- Nb$_{4}$ReMo in Cmmm, #65, 1.5 GPa: DFT-PBEsol density of electronic states g(E) within roughly 0.2 eV on either side of the Fermi level 0.560 states/eV per atom
- HfIrGa5 in P4/mmm: DFT-PBEsol density of electronic states g(E) within roughly 0.2 eV on either side of the Fermi level 0.384 states/eV per atom, G$_{Hill}$ 48.67 GPa, Hill-averaged Young's modulus 129.3 GPa, elastic modulus C$_{11}$ 203.0 GPa, elastic modulus C$_{12}$ 60.75 GPa, elastic modulus C$_{13}$ 101.5 GPa